Computed values

When Bi4 Ir1 O14 Ru3 [R$\bar{3}$m] is calculated with DFT-r2SCAN, the modulus of rigidity (G) is 90 GPa and the modulus of elasticity in tension is 233 GPa. We ran r2SCAN+U on Ni4TaNb3Sb4O24 [P2] and found that its modulus of rigidity (G) is 92 GPa and its modulus of elasticity in tension is 239 GPa. We ran DFT-r2SCAN on dialuminum tritelluride (Al$_2$Te$_3$) [Cmc2$_1$] (gap: HSE06, wavelength: 589, thickness: 500) and found that its calculated Kane energy at the minimum direct band gap is 0.09 eV. When N1 Sc3 Zn1(110) [Pm$\bar{3}$m] is calculated with DFT-r2SCAN, the surface energy per unit area is 1.72 J m-2.